* Sb (antimony), (0001) thin film, ~11 Å thick: PBE+D3(BJ) (remark: doubtful) near-Fermi-level density of states (DOS, window half-width ≈ 0.2 eV) 0.065 states/eV per atom
* Si7C in P-43m, cubic: GGA-PBEsol near-Fermi-level density of states (DOS, window half-width ≈ 0.4 eV) 0.103 states/eV per atom, G_VRH 69.70 GPa, Young's modulus (Voigt–Reuss–Hill average) 172.7 GPa, mixing energy relative to C and Si in the Fd-3m structure 171.9 meV per atom, VRH Poisson's ratio 0.239, empirically predicted hardness HV 10.53 GPa
* In4GaBAl2Sb8 in Cm, monoclinic: GGA-PBEsol volume per atom 30.5 Å³/atom
* lithium calcium silicide Li2CaSi in P4/mmm, tetragonal: GGA-PBE formation energy 0.00 eV/atom